Calculated properties

With r2SCAN with semicore states, we obtain for a Ga atom (bonded to 4 O at 1.83 to 1.90 Å) (the 3rd highest in coupling of 4 such) in reduced-density amorphous InGaZnO4 (ρ = 5.53 g cm⁻³) (defect-free, quenched sample 2) (remark: such values missed their lab check; a learned potential made the glass) a ⁷¹Ga quadrupole coupling constant (C_Q) of 14.8 MHz.
Calculations on a Ga atom (bonded to 5 O at 1.89 to 2.11 Å) in amorphous Ga2O3 (defect-free, quenched sample 3) with LAK on r2SCAN geometries (remark: such values missed their lab check; a learned potential made the glass) yield a ⁷¹Ga quadrupole coupling constant (C_Q) of 18.4 MHz.
With LAK on r2SCAN geometries, we obtain for a Ga atom (bonded to 4 O; 2.39 Å from the defect) at interstitial H (charge +1; as a hydroxyl; nearest metals Ga at 2.4 Å, Zn at 2.5 Å, Zn at 2.8 Å, Zn at 2.9 Å and Zn at 2.9 Å) in amorphous In-Ga-Zn oxide (In:Ga:Zn = 1:3:2) (remark: such values missed their lab check; a learned potential made the glass) a ⁷¹Ga quadrupole coupling constant (C_Q) of 8.9 MHz.
With r2SCAN with semicore states, we obtain for a Ga atom (bonded to 4 O at 1.80 to 1.87 Å) (the 2nd highest in coupling of 3 such) in amorphous Ga-Zn-O with Ga:Zn = 1:2 (defect-free, quenched sample 2) (remark: such values missed their lab check; a learned potential made the glass) a ⁷¹Ga quadrupole coupling constant (C_Q) of -10.1 MHz.
With r2SCAN with semicore states, we obtain for a Ga atom (bonded to 4 O at 1.81 to 1.88 Å) (the higher in coupling of 2 such) in amorphous phase of In-Ga-Zn-O with 4:1:1 cation stoichiometry (defect-free, quenched sample 2) (remark: such values missed their lab check; a learned potential made the glass) a ⁷¹Ga quadrupole coupling constant (C_Q) of 15.5 MHz.
With LAK on r2SCAN geometries, we obtain for a Ga atom (with a share of the trapped electrons; neighbours O at 1.90, 1.90, 2.02 and 2.18 Å; nearest metal In at 2.65 Å; 1.71 Å from the defect) at an O vacancy holding one H (charge -1; as H on metal; the missing O was bonded to 1 In and 2 Ga; nearest metals In at 1.5 Å, Ga at 1.7 Å, Ga at 2.7 Å, Ga at 3.5 Å and In at 3.7 Å) in amorphous In-Ga-O with In:Ga = 1:1 (remark: such values missed their lab check; a learned potential made the glass; metals trap two of the electrons, and in HSE06 such forms are almost never as stable as charge +1) a ⁷¹Ga quadrupole coupling constant (C_Q) of 12.5 MHz and an EFG tensor asymmetry of 0.52.
With HSE06 on r2SCAN geometries, we obtain for a Ga atom (neighbours O at 1.87, 1.97, 2.03 and 2.10 Å; H at 1.55 Å; nearest metal Ga at 2.78 Å; 1.55 Å from the defect) at interstitial H (charge -1; as H on metal; nearest metals Ga at 1.5 Å, Ga at 2.2 Å, Ga at 2.8 Å, Ga at 3.1 Å and Ga at 3.7 Å) in amorphous In-Ga-O with In:Ga = 1:2 (remark: such values missed their lab check; a learned potential made the glass; usually not the lowest form at this charge; includes a lasting rearrangement of the glass) a ⁷¹Ga quadrupole coupling constant (C_Q) of -30.4 MHz and an EFG tensor asymmetry of 0.23.
With LAK on r2SCAN geometries, we obtain for a Ga atom (bonded to 4 O at 1.84 to 1.89 Å) in amorphous phase of In-Ga-Zn-O with 1:1:2 cation stoichiometry (defect-free, quenched sample 5) (remark: such values missed their lab check; a learned potential made the glass) a ⁷¹Ga quadrupole coupling constant (C_Q) of -8.7 MHz.
Calculations on a Ga atom (bonded to 4 O; 3.73 Å from the defect) at interstitial H (charge -1; as a hydroxyl; nearest metals Ga at 2.4 Å, Zn at 2.5 Å, Zn at 2.5 Å, Ga at 2.8 Å and In at 3.0 Å) in amorphous phase of In-Ga-Zn-O with 1:4:1 cation stoichiometry with LAK on r2SCAN geometries (remark: such values missed their lab check; a learned potential made the glass; it may ionize in a larger cell; metals trap two of the electrons, and in HSE06 such forms are almost never as stable as charge +1; the sign means little, as η is near 1) yield a ⁷¹Ga quadrupole coupling constant (C_Q) of 15.1 MHz.
With LAK on r2SCAN geometries, we obtain for a Ga atom (neighbours O at 1.84, 1.85 and 1.87 Å; H at 1.64 Å; nearest metal Zn at 3.01 Å; 1.64 Å from the defect) at an O vacancy holding two H (charge +2; as one H on metal and a hydroxyl; the missing O was bonded to 1 In, 1 Ga and 1 Zn; nearest metals Zn at 1.7 Å, Ga at 2.0 Å, In at 2.8 Å, Zn at 3.3 Å and Zn at 3.3 Å) in amorphous phase of In-Ga-Zn-O with 5:1:6 cation stoichiometry (remark: such values missed their lab check; a learned potential made the glass) a ⁷¹Ga quadrupole coupling constant (C_Q) of -15.2 MHz and an EFG tensor asymmetry of 0.33.
Calculations on a Ga atom (bonded to 5 O; 3.09 Å from the defect) at an O vacancy holding one H (charge +1; as H on metal; the missing O was bonded to 1 In, 1 Ga and 1 Zn; nearest metals Ga at 1.8 Å, In at 2.1 Å, Zn at 2.5 Å, Ga at 2.8 Å and Zn at 3.4 Å) in amorphous In-Ga-Zn oxide (In:Ga:Zn = 1:2:1) with r²SCAN (remark: such values missed their lab check; a learned potential made the glass) yield a ⁷¹Ga quadrupole coupling constant (C_Q) of 8.2 MHz and an EFG tensor asymmetry of 0.12.
With LAK on r2SCAN geometries, we obtain for a Ga atom (neighbours O at 1.84, 1.88 and 1.93 Å; H at 1.56 Å; nearest metal Zn at 3.02 Å; 1.56 Å from the defect) at an O vacancy holding one H (charge -1; as H on metal; the missing O was bonded to 2 Ga and 2 Zn; nearest metals Ga at 1.8 Å, Ga at 2.2 Å, Zn at 2.4 Å, Zn at 2.6 Å and Zn at 2.9 Å) in amorphous phase of In-Ga-Zn-O with 1:3:6 cation stoichiometry (remark: such values missed their lab check; a learned potential made the glass; metals trap two of the electrons, and in HSE06 such forms are almost never as stable as charge +1; the sign means little, as η is near 1) a ⁷¹Ga quadrupole coupling constant (C_Q) of -18.0 MHz and an EFG tensor asymmetry of 0.94.